Formula & Symmetry & System & Theory & Remark & Result \\
\hline
rhombohedral ClLiMgSe & R3m & - & r²SCAN & - & mean lattice thermal conductivity at 300 K 5.120 W/(m K); lattice thermal conductivity across the c axis at 300 K 5.499 W/(m K); lattice thermal conductivity along the c axis at 300 K 4.362 W/(m K); mean lattice thermal conductivity at 300 K with a single isotope of each element 5.264 W/(m K) \\
In2TiAlSb2P2 & P1 & - & HSE & - & net moment 0.12 μB/atom \\
WMoAl10 & P312 & - & r²SCAN & - & resistivity from phonons at 300 K (in the basal plane) 10.48 μΩ cm; resistivity from phonons at 300 K (along c) 14.91 μΩ cm; electron-phonon coupling constant λ 0.168; electrons' mean free path at 300 K 22.40 nm \\
monoclinic AlO$_{4}$V & C2/m & - & HSE & - & energy of formation -2.70 eV/atom \\
monoclinic AsB$_{2}$Bi$_{3}$In$_{2}$ & C2 & - & r²SCAN & - & mean distance from the In site to its 4 nearest neighbours 2.846 Å \\
Ti7NbC4 & R3m & - & optB88-vdW & - & density of states within about 0.4 eV of the Fermi level 0.625 states/eV per atom \\
monoclinic As$_{3}$At$_{3}$Ca$_{5}$Sr & Cm & under 6 GPa pressure & WC & - & computed band gap 1.13 eV \\
cubic BiIn$_{4}$Sb$_{3}$ & P-43m & under uniaxial strain of +0.8% in the [001] direction & GGA-PBEsol & - & lowest optical phonon at the zone centre (negative if imaginary) 29.46 cm⁻¹ \\
monoclinic HfO$_{4}$Zn$_{2}$ & C2/m & - & DD-RSH-CAM & - & computed smallest direct gap 5.986 eV \\
orthorhombic Ga$_{2}$IrSc & Cmcm & - & HISS & - & lowest optical phonon at the zone centre (negative if imaginary) 77.50 cm⁻¹ \\
TaV$_{2}$ Laves phase & Fd-3m & - & GGA-PBEsol & - & energy of formation -0.11 eV/atom \\
tetragonal SScTi & P4/nmm & - & GGA-PBEsol & - & Drude plasma energy (along c) 2.950 eV; resistivity times mean free path, ρλ (mean over directions) 13.39 10⁻¹⁶ Ω m²; resistivity times mean free path, ρλ (in the basal plane) 12.26 10⁻¹⁶ Ω m²; resistivity times mean free path, ρλ (along c) 16.42 10⁻¹⁶ Ω m²; Poisson's ratio (Hill average) 0.274 \\
rhombohedral ordered ZnSe$_{0.2}$Te$_{0.8}$ & R3m & - & LC-ωPBE & - & computed band gap 6.05 eV \\
tetragonal C$_{2}$CrMoVW & P4mm & - & HSE & - & volume 10.8 Å³/atom \\
monoclinic ordered LaAl$_{0.25}$Ga$_{0.75}$ & Cm & under biaxial strain of -2% in the (001) plane & r²SCAN & - & volume 27.8 Å³/atom \\
monoclinic Bi$_{2}$In$_{2}$Sn & C2/m & - & MS-B86bl & - & volume 29.0 Å³/atom \\
rhombohedral ordered Sn$_{0.5}$Ge$_{0.5}$Se$_{0.5}$Te$_{0.5}$ & R3m & under 1 GPa pressure & DD-r²SCANH & - & computed smallest direct gap 0.566 eV \\
rhombohedral Au$_{3}$Cs$_{3}$P$_{2}$ & R-3m & - & GGA-PBEsol & without LO-TO splitting & top optical phonon 320 cm-1 \\
trigonal ordered In$_{0.5}$Al$_{0.5}$N & P3m1 & under uniaxial strain of -1.5% in the [0001] direction & GGA-PBEsol & - & volume 12.8 Å³/atom \\
Ca2Co2AgAuGe4 & C222 & - & DFT-LDA & not the ground state & density of states within about 0.4 eV of the Fermi level 0.710 states/eV per atom; spin polarisation near the Fermi level -20.82 %; largest spin moment on one atom 0.826 μB \\
tetragonal Ag$_{2}$CuIn & I4/mmm & - & HSE & - & energy of formation -0.03 eV/atom \\
V3Mo3Al2C4 & P3m1 & on the lattice of Ta3Mo3Al2C4 & HSE & - & computed band gap 0.00 eV \\
corundum-type Ti2O3 & R-3c & - & vdW-DF-cx & - & density of states within about 0.4 eV of the Fermi level 0.583 states/eV per atom \\
InAl2Se3 & C2/m & - & HSE06+D3(BJ) & - & lowest optical phonon at the zone centre (negative if imaginary) 49.84 cm⁻¹ \\